Calculated properties

We ran r2SCAN+rVV10 on Ce-doped m-Hf₀.₅Zr₀.₅O₂ (P21/c), 6.25 cat% Ce (fully relaxed Hf₁₅Zr₁₅Ce₂O₆₄ supercell, one special quasi-random structure) and found that its Born effective charge Z* of Ce (average) is 5.49 e, its Born effective charge Z* of Hf (average) is 5.22 e, its Born effective charge Z* of Zr (average) is 5.28 e and its Born effective charge Z* of O (average) is -2.63 e.
When Ce-doped m-HfO₂ (P21/c), 6.25 cat% Ce (Hf₃₀Ce₂O₆₄ SQS supercell, one configuration, matched to the polar phase's (001) plane at 0% biaxial strain, own lowest-energy orientation) is calculated with r2SCAN+rVV10, the Born effective charge Z* of Ce (average) is 5.47 e, the Born effective charge Z* of Hf (average) is 5.17 e and the Born effective charge Z* of O (average) is -2.59 e.
We ran r2SCAN+rVV10 on Ce-doped m-Hf₀.₅Zr₀.₅O₂ (P21/c), 6.25 cat% Ce (Hf₁₅Zr₁₅Ce₂O₆₄ SQS supercell, one configuration, matched to the polar phase's (001) plane at -2% biaxial strain, own lowest-energy orientation) and found that its Born effective charge Z* of Ce (average) is 5.55 e, its Born effective charge Z* of Hf (average) is 5.23 e, its Born effective charge Z* of Zr (average) is 5.29 e and its Born effective charge Z* of O (average) is -2.64 e.